Formula & Space group & Functional & Result \\
\hline
Cl6 Mn1 Na2 Pb1 & R3, No. 146 & r2SCAN+U+rVV10 & calculated smallest direct band-gap energy E_g,dir 4.24 eV; bandgap calculated with spin–orbit coupling (SOC) 3.45 eV \\
Ag1 Cu1 F5 & P-1, No. 2 & HSE06 & calculated smallest direct band-gap energy E_g,dir 2.15 eV \\
H5 Na7 O1 & Cmcm, No. 63 & r²SCAN & calculated smallest direct band-gap energy E_g,dir 2.99 eV \\
Br2 Cl1 Mn1 Tl1 & P4/mmm, No. 123 & HSE06 & calculated smallest direct band-gap energy E_g,dir 4.39 eV; bandgap calculated with spin–orbit coupling (SOC) 3.88 eV \\
RaLa2FeS5 & I4/mcm & HSE06 & calculated smallest direct band-gap energy E_g,dir 1.58 eV; bandgap calculated with spin–orbit coupling (SOC) 1.44 eV \\
Ce1 O5 Rh2 & Pnma, No. 62 & HSE06 & calculated smallest direct band-gap energy E_g,dir 1.97 eV; bandgap calculated with spin–orbit coupling (SOC) 1.83 eV; calculated smallest direct gap including spin–orbit coupling (SOC) 1.83 eV \\
C4H4N8 & P21/c, No. 14 & HSE06 & calculated smallest direct band-gap energy E_g,dir 3.46 eV; bandgap calculated with spin–orbit coupling (SOC) 3.40 eV \\
Ca2 O8 Sb2 & P-1, No. 2 & HSE06 & calculated smallest direct band-gap energy E_g,dir 4.54 eV; bandgap calculated with spin–orbit coupling (SOC) 4.54 eV; calculated smallest direct gap including spin–orbit coupling (SOC) 4.54 eV \\
Ga1 Sc1 Sr2 Te5 & Cmc21, No. 36 & HSE06 & calculated smallest direct band-gap energy E_g,dir 1.31 eV; bandgap calculated with spin–orbit coupling (SOC) 1.04 eV; calculated smallest direct gap including spin–orbit coupling (SOC) 1.04 eV \\
CsCoRuCl6 & C2 & HSE06 & calculated smallest direct band-gap energy E_g,dir 2.11 eV \\
Ag1 F2 O2 & C2/m, No. 12 & HSE06 & calculated smallest direct band-gap energy E_g,dir 2.37 eV \\
Nb3 O5 & Cc, No. 9 & HSE06 & calculated smallest direct band-gap energy E_g,dir 0.81 eV \\
Ce2 Na3 Pu1 Te6 & C2/m, No. 12 & HSE06 & calculated smallest direct band-gap energy E_g,dir 2.14 eV \\
C21H17AsO & P21, No. 4 & r2SCAN+rVV10 & calculated smallest direct band-gap energy E_g,dir 2.64 eV \\
MnC4N6 & P42/mnm & HSE06 & calculated smallest direct band-gap energy E_g,dir 5.06 eV \\
C12H8CuIN2 & P-1 & HSE06 & calculated smallest direct band-gap energy E_g,dir 2.05 eV; bandgap calculated with spin–orbit coupling (SOC) 1.94 eV; calculated smallest direct gap including spin–orbit coupling (SOC) 1.99 eV \\
C6H12O14P2Zn & P-1, No. 2 & HSE06 & calculated smallest direct band-gap energy E_g,dir 4.74 eV; bandgap calculated with spin–orbit coupling (SOC) 4.74 eV \\
C4H4CaO6 & C2/c & HSE06 & calculated smallest direct band-gap energy E_g,dir 6.37 eV; bandgap calculated with spin–orbit coupling (SOC) 6.31 eV \\
Pu2 S6 Ti1 Tl2 & C2/m, No. 12 & HSE06 & calculated smallest direct band-gap energy E_g,dir 1.47 eV \\
C10H15Cl2N3Zn & P-1, No. 2 & r2SCAN+rVV10 & calculated smallest direct band-gap energy E_g,dir 2.28 eV \\
TlSrPuCl6 & P-31c & r2SCAN+U & calculated smallest direct band-gap energy E_g,dir 2.03 eV; bandgap calculated with spin–orbit coupling (SOC) 1.88 eV \\
Ga1 Sr2 Te5 Y1 & Cmc21, No. 36 & HSE06 & calculated smallest direct band-gap energy E_g,dir 1.24 eV; bandgap calculated with spin–orbit coupling (SOC) 0.97 eV; calculated smallest direct gap including spin–orbit coupling (SOC) 0.97 eV \\
SrWO4 (strontium tungsten oxide) & Cmc21, No. 36 & r²SCAN & calculated smallest direct band-gap energy E_g,dir 3.05 eV; bandgap calculated with spin–orbit coupling (SOC) 2.72 eV \\
CsRuTeO6 & Imma & r²SCAN & calculated smallest direct band-gap energy E_g,dir 1.03 eV; bandgap calculated with spin–orbit coupling (SOC) 0.92 eV \\